Calculated properties

TiO₂ (P6₄22), -3% (0001) biaxial strain by GFN1-xTB (tight binding) → electron band mass 2.64 m_e [observed: unstrained TiO2 (anatase, I41/amd): electron mass 1 m_e (single crystal)]
Sn4Se5S3 (Cm), +2% biaxial strain in the (010) plane, other dimensions held by HSE06@PBE → calculated energy gap 1.04 eV